Computed values

With r²SCAN, we obtain for a Ga atom (bonded to 5 O; 2.50 Å from the defect) at an O vacancy holding two H (charge +2; as one H on metal and a hydroxyl; the missing O was bonded to 2 In and 1 Ga; nearest metals Ga at 1.8 Å, In at 2.1 Å, In at 3.0 Å, Ga at 3.7 Å and Ga at 3.7 Å) in am-InGaZnO4 (remark: not checked against measurements; a learned potential made the glass; without the cell's charged background, about 0.2 eV higher per unit of positive charge; with the core hole its sign may differ) an initial-state gallium 1s core-electron binding energy minus its mean value in the film without defects of 0.23 eV and a change in the atom's initial-state Ga 1s binding energy on introducing the defect of 0.54 eV.